Computed values

zinc blende Ge0.5Si0.5, substitutional hydrogen on the germanium site (HGe) by DD-RSH-CAM (remark: a charge may not be stable) => donor level (+/0) above E_v 0.04 eV, donor ionization energy (+/0) 0.96 eV, double acceptor level (-/2-) above E_v 0.78 eV, double acceptor level (-/2-) below E_c 0.23 eV
RuH* + H* → Ru* + H2* on RuAl (100), Al-terminated surface by harmonic transition-state theory on r2SCAN+rVV10//rev-vdW-DF2 (remark: the same calculation in rev-vdW-DF2 missed its lab check on barriers; the saddle is only one stage's, and another may be higher; DFT didn't follow the whole path) => log10 of the forward reaction rate per site in s⁻¹ at unit coverages and 200 °C 8.5, log10 of the forward reaction rate per site in s⁻¹ at unit coverages and 300 °C 9.9, log10 of the forward reaction rate per site in s⁻¹ at unit coverages and 400 °C 10.9
Si(110):H, band of the bend of SiH bonded to Ge and two Si (2 modes per cell) at the reacting site after the step H* + H* → H2(g) (at two bonded surface atoms (Si-H and Ge-H)), 1.3 nm² cell by rev-vdW-DF2 (remark: the product may have lower forms) => ω_harm (intensity-weighted mean) 597 1/cm
the gas-phase reaction Sr(acac)2 → Sr(acac) + acac, acac: acetylacetonato by a collision-limit estimate on ωB97M-V//PBE0-D3(BJ) (remark: not checked against measurements) => log10 of the upper-bound first-order rate constant (s⁻¹) in the high-pressure limit at 200 °C -34.3, log10 of the upper-bound first-order rate constant (s⁻¹) in the high-pressure limit at 300 °C -24.7, log10 of the upper-bound first-order rate constant (s⁻¹) in the high-pressure limit at 400 °C -18.0
hydroxylated (101) surface of α-cristobalite SiO2, 4.9 OH nm⁻², all single silanols, reaction O-AlMe2* → O-Al(CH2)* + CH4 (hydrogen transfer between ligands; following O-H* + AlMe3 → O-AlMe2* + CH4; the grafted Al is bonded to one O and one OH of the surface), 1.63 nm² cell by RPBE//r2SCAN+rVV10 (remark: not checked against measurements; a lower path may exist) => activation barrier 3.02 eV
surface step CoCl2* + H* → CoCl* + HCl* on the Al/Co-terminated (110) face of CoAl by optB88-vdW//rev-vdW-DF2 (remark: the same calculation in rev-vdW-DF2 missed its lab check; the program warned about an electronic state) => activation energy E_a (reference: reactants adsorbed separately) 2.05 eV
bulk InAs (F-43m) in which 3.7% of the indium sites are occupied by zinc (impurity density 6.6×10²⁰ cm⁻³), periodic array of neutral dopants, at the undoped r2SCAN+rVV10 lattice, no spin-orbit coupling by TASK on r2SCAN geometries (remark: the same calculation in HSE06 missed its lab check) => theoretical dopant-induced band-gap change ΔE_g between host-derived band edges 0.002 eV
alpha-aluminium oxide, hydrogen in an interstitial position complexed with a vacant aluminum site (H_i–Va_Al), in its lowest form at each charge by HSE06 hybrid DFT (remark: not checked against measurements) => Ω_rel for q = -2 with E_F at the valence-band maximum 4.4 Å^3, defect relaxation volume in charge state -2 at E_F = E_CBM -12.0 Å^3, strain derivative of the defect formation energy, dE_f/dε, for biaxial tension in the (001) plane, q = -2, E_F at the VBM -237 meV/%, dE_f/dε for uniaxial stress ∥ [100] (ε > 0 in tension, q = -2, E_F = E_VBM, min. over orientations) -101 meV/%, maximum strain derivative of the defect formation energy over orientations, uniaxial tension along [100], charge state -2, Fermi level at the VBM -55 meV/%
InGaZnO4 in the amorphous state, O atom (bonded to 1 Ga and 3 Zn; 3.30 Å from the defect) at an O vacancy (charge 0; the missing O was bonded to 1 Ga and 2 Zn; nearest metals Ga at 1.5 Å, Zn at 1.5 Å, Zn at 2.2 Å, Ga at 3.2 Å and Ga at 3.6 Å) by r2SCAN meta-GGA (remark: such values missed their lab check; a learned potential made the glass) => ¹⁷O QCC (C_Q) -3.18 MHz, electric-field-gradient (EFG) asymmetry η 0.59
an isolated pair of neutral Rb and Mo atoms, lowest electronic state found, spin-unrestricted by scalar-relativistic r2SCAN => net number of unpaired electrons at 0.3 Å 1, net number of unpaired electrons at 0.4 Å 1, net number of unpaired electrons at 0.45 Å 1, net number of unpaired electrons at 0.5 Å 1, net number of unpaired electrons at 0.6 Å 1, net number of unpaired electrons at 0.7 Å 1
aqueous equilibrium [FeCl3(H2O)2]⁻ + Cl⁻ ⇌ [FeCl4]²⁻ + 2 H2O by r2SCAN-D4/SMD//B3LYP-D4 with no outer waters (remark: the same calculation in ωB97M-V/SMD missed its lab check; the method's mean absolute error on like measurements is 8.8 log units) => log stability constant (log₁₀ K) at 25 °C 5.9
molecular O2 interstitial defect in amorphous GaZnO (Ga/Zn = 5/1), at a site beside a void where it rests at charge 0 as a triplet O2 molecule, with O bonded to Zn at 2.46 Å, and O bonded to no metal by HISS (remark: a learned potential made the glass; not checked against measurements, and a related check on crystals missed; one site in one model) => transition level (0/2-) below E_c 1.47 eV, acceptor level (0/-) below E_c 1.48 eV, double acceptor level (-/2-) below E_c 1.46 eV
SiI(a) → I(a) + Si(a) dissociation step on the Cu(111) facet by optB88-vdW//rev-vdW-DF2 (remark: the same calculation in rev-vdW-DF2 missed its lab check; the saddle is mainly another motion than the bond's breaking) => transition-state energy relative to the adsorbed reactant 0.19 eV
bromellite (beryllia), vacant beryllium site (VBe), in its lowest form at each charge by r2SCAN meta-GGA (remark: not checked against measurements) => relaxation volume in charge state 0 2.1 Å^3, strain derivative of the formation energy in charge state 0 under tensile biaxial strain in the (001) plane -42 meV/%, strain sensitivity of the defect formation energy under [100] uniaxial tensile stress, signed minimum over orientations (q = 0) -25 meV/%, strain derivative of the defect formation energy for uniaxial stress along [100] (tensile strain positive), charge state 0, maximum over defect orientations -11 meV/%
Si-decorated Σ5 (310)[001] symmetric tilt GB in face-centred cubic Ir, interstitial, 1.07 solute atoms per nm² by PBEsol + Landauer transport (remark: the same calculation in r2SCAN missed its lab check on pure metals' clean boundaries; may not be converged) => ΔRA relative to the clean boundary -0.030 fΩ m², area-normalized resistance 0.754 fΩ m², 1 − T̄ (T̄ = mean electron transmission probability) 60.8 %, specific Landauer conductance (per unit area) 0.8065 ×10¹⁵ S/m²
amorphous Si3N4, surface groups: 4.3 NH2/nm² + 4.3 NH/nm², reaction N-H* + Mo(NMe2)4 → N-Mo(NMe2)3* + HNMe2 (Mo(NMe2)4 = tetrakis(dimethylamido)molybdenum) at a full inhibitor layer of acetylacetone (enol) (bound by Hacac + NH2* → C5H7O2* + NH3; 3.4 per nm²), 1.16 nm² cell by optB88-vdW//r2SCAN+rVV10 (remark: not checked against measurements; from a constrained structure, not a true saddle; its edge-sharing tetrahedra may be unusually reactive; its electronic state is in doubt; one patch of a glass that a learned potential made; the slab has a lower form) => transition-state energy referenced to the reactants at infinite separation 6.25 eV, activation energy from the adsorbed state 7.41 eV, transition-state energy difference between the inhibited and uninhibited surfaces (inhibited − uninhibited, each at its best site) 6.53 eV
bare NiSi(010), in the setting Pnma, whose b is the shortest axis, surface Si atom (bonded to 4 Ni and Si, and to O of the adsorbate; 0.1 Å above the adsorbate-free surface's top heavy atom) beside intact adsorbed SiMe3(OMe), coverage 0.89 per nm² by PBEsol ΔSCF on r2SCAN+rVV10 geometries (remark: its lab check passed, but had no case like this; the thin slab distorts; the surface is metastable, as it has a lower form) => Fermi-referenced Si 2p3/2 XPS binding energy calibrated to a single measured peak 100.25 eV, Si 2p3/2 core-level shift with respect to the substrate line 0.49 eV
(2×2)-O/Ru(0001) (0.25 ML, hcp hollow), Hf atom (bonded to 4 I, and to O and 2 Ru of the surface) of intact adsorbed HfI4, coverage 0.99 per nm² by RPBE ΔSCF on r2SCAN+rVV10 geometries (remark: not checked against measurements; partly dissociated, with a bond stretched by over 18%; a bond of the surface opens; less sure for a transition metal in a compound) => Hf 4f7/2 BE shift from Hf with 4 bonded I neighbors in HfI4 vapor (WF of the adsorbate-free surface added) -2.48 eV
gallium(III) arsenide (GaAs), substitutional oxygen on the arsenic site complexed with arsenic on the gallium site (OAs–AsGa), charge +1, atom: As with 3 As at 2.48 Å and 1 O at 3.11 Å, part of the defect by r2SCAN ΔSCF (remark: such values missed their lab check; one k-point can split like atoms by about 0.3 eV) => As 3d core-level shift (CLS) referenced to the ideal bulk crystal 1.27 eV, initial-state contribution to the As 3d core-level shift relative to the perfect crystal 1.33 eV, core-hole screening component of the arsenic 3d XPS chemical shift vs. the defect-free crystal -0.06 eV
Ta in place of one Si atom 3.0 Å below the Si-terminated NiSi2(111) surface by rev-vdW-DF2 => vertical position of Ta above the clean surface's outermost atoms -2.91 Å, Δr(Ta) relative to the lattice site 0.13 Å, distance between Ta and the closest Ni atom 2.40 Å, distance between Ta and the closest Si atom 2.70 Å, QTAIM charge of Ta 1.16 e, max. host atom displacement 0.21 Å
Ir on Mo's site in free-standing monolayer 2H-MoS2 by HSE06 hybrid DFT (remark: such values missed their lab check) => acceptor ionization energy (0/-) 1.76 eV, acceptor level (0/-) below E_c 0.46 eV, vacuum-aligned ε(0/-1) -4.62 eV
bare Si(100), with buckled dimers (p(2×2)) versus methylated amorphous SiO2 (a model of SiOCH), with 2.8 Si-CH3 and 1.4 OH per nm², initial uptake of PH3 with no inhibitor, precursor at 10 Pa by transition-state theory on optB88-vdW//r2SCAN+rVV10 (no better than guessing on published processes) (remark: r2SCAN+rVV10 missed its lab check on sticking probabilities; first steps on ideal surfaces, not a film's selectivity; one patch of a glass that a learned potential made; the limits are for a further step that takes 1 s or no time; the slab may have a lower form; this approach missed its lab check on selectivity; uptake on bare Si may be too low) => lower-limit uptake-rate ratio of bare silicon to SiOCH at 400 °C (log10 scale) 19.4, lower-limit uptake-rate ratio of bare silicon to SiOCH at 500 °C (log10 scale) 15.2, lower-limit uptake-rate ratio of bare silicon to SiOCH at 600 °C (log10 scale) 12.0, upper limit of the log10 uptake rate ratio, bare Si vs. SiOCH, at 400 °C 21.3, upper limit of the log10 uptake rate ratio, bare Si vs. SiOCH, at 500 °C 18.9, upper limit of the log10 uptake rate ratio, bare Si vs. SiOCH, at 600 °C 17.0
free-standing rock-salt (Fm-3m) GaN(100) slab with 5 cation layers, bare by r2SCAN+rVV10 (remark: not checked against measurements) => bond length averaged over cation layer 1 as counted from each of the two surfaces 2.100 Å, bond length averaged over cation layer 2 as counted from each of the two surfaces 2.110 Å, bond length averaged over cation layer 3 as counted from each of the two surfaces 2.107 Å
formation of surface-bound Al(N(CH3)2)Cl and N(CH3)2 species from adsorbed Al(N(CH3)2)2Cl on the (110) face of NiAl terminated by aluminum and nickel by rev-vdW-DF2 (remark: this method missed its lab check; close to its periodic image, so may depend on the cell's size) => transition-state energy relative to the adsorbed reactant 0.79 eV, transition-state level on the energy profile, with the gas-phase reactant as zero -1.87 eV
niobium disilicide (NbSi2) in #180, vacancies created by randomly removing Si atoms, 5.8 per 100 lattice sites, or 9% of the Si sites, atoms at rest, averaged over directions by r2SCAN + Kubo-Greenwood on PBEsol geometries (remark: not checked against measurements) => ρ_res 178 micro-ohm cm, specific residual resistivity of the defects ρ_0/c 31 μΩ cm per % of sites
Si2N2O in Cmc21, N on O's site next to a vacancy of O, charge +2, spin 1/2, about Cs symmetry, nucleus: Si with 4 N at 1.68 to 1.75 Å, 1.68 Å from the atom with the most spin, mean of 2 alike by PBEsol on HSE06 geometries (remark: the isotropic part lacks core polarization) => isotropic HFCC of ²⁹Si 26.2 MHz, anisotropic ²⁹Si hyperfine constant b (A∥ = a + 2b) -1.08 MHz
gaseous GeMe2I2, name: diiododimethylgermane by binary-encounter-Bethe (BEB) theory on Hartree-Fock orbitals with an ωB97M-V threshold (remark: not checked against measurements) => maximum total electron-impact ionization cross section 19.3 Å², energy of the electron-impact ionisation cross-section maximum 60 eV
isolated Se⁰–Bi⁰ atom pair, lowest electronic state found, relative to the separate atoms by scalar-relativistic CCSD(T) (remark: not checked against measurements) => E_int at R = 0.8 Å 648.8 eV, E_int at R = 0.9 Å 399.7 eV, E_int at R = 1 Å 250.3 eV
gas-phase AuCl(C2H4) fragmenting into Au(C2H4) and atomic chlorine by CCSD(T)//ωB97X-D3(BJ) (remark: not checked against measurements) => bond strength (BDE, 0 K) 4.44 eV
4-layer stack of InSe in AbbA CaaC BccB CbbC stacking, sites lettered from the bottom, anions in capitals by DFT-LDA (remark: not checked against measurements) => mean on-site electrostatic potential of layer 2 with respect to that of layer 1 (layers labeled from the bottom) 33.0 mV, mean on-site electrostatic potential of layer 3 with respect to that of layer 2 (layers labeled from the bottom) 10.9 mV, mean on-site electrostatic potential of layer 4 with respect to that of layer 3 (layers labeled from the bottom) -23.5 mV
amorphous In-Ga-Zn oxide (In:Ga:Zn = 2:2:1), In atom (bonded to 6 O; 3.24 Å from the defect) at interstitial H (charge +1; as a hydroxyl; nearest metals Ga at 2.5 Å, Ga at 2.5 Å, In at 2.6 Å, Ga at 2.7 Å and In at 3.1 Å) by LAK on r2SCAN geometries (remark: such values missed their lab check, which had only other elements; a learned potential made the glass) => ¹¹⁵In NMR quadrupolar coupling parameter C_Q -230 MHz
surface reaction CHCHCHCHCHCC_ads → CCHCHCHCHCC_ads + H_ads on single-crystal Mo(110) by rev-vdW-DF2 => length of the breaking C-H bond in the transition state 1.73 Å, magnitude of the imaginary frequency at the transition state in the rigid-slab approximation 869 1/cm, net atomic Bader charges summed over the adsorbate in the transition state -2.56 e, change in forward activation energy on including zero-point energy -0.08 eV